A nanosheet of GaTe was studied in GLLB-SC, where its average electron effective mass equals 0.31 m0.
Within PET-OMat-S (machine-learned potential), CoRu (No. 129) is found to have a bulk modulus B0 of 202 GPa.
Within revTPSS, SrScSn2Si2 (No. 38) ((001) biaxial strain, ε = -1.5%) is found to have an electronic DOS in a window of about ±0.2 eV centered on the Fermi energy of 0.443 states/eV per atom.
TaNbW2Mo2 (No. 38) ((100) biaxial strain, ε = -0.8%) was studied in PBEsol, where its electronic DOS in a window of about ±0.2 eV centered on the Fermi energy equals 0.474 states/eV per atom, its elastic strain energy equals 3.349 meV per atom and its mean in-plane stress (negative in compression) equals -4.002 GPa.
ZrTi3NbN5 (No. 107) (under biaxial strain of +2.4% in the (001) plane, other dimensions fixed) was studied in rev-vdW-DF2, where its calculated electronic band gap equals 0.00 eV.
Within PBEsol, LaMnZn2 (No. 123) (AFM, alternating (110) planes) is found to have an electronic DOS in a window of about ±0.4 eV centered on the Fermi energy of 0.885 states/eV per atom, a maximum spin magnetic moment on a single atom of 3.393 μB and an energy relative to the FM-initialized state of 90.29 meV per Mn atom.
Within PBE, a sheet of TiSnS4 is found to have a conduction band minimum below the vacuum level of 6.33 eV.
Within PBEsol+SOC, PtAgSn2 (P-3m1) is found to have an electronic DOS in a window of about ±0.2 eV centered on the Fermi energy of 0.411 states/eV per atom and a mean magnitude of the group velocity on the Fermi surface of 8.080 10⁵ m/s.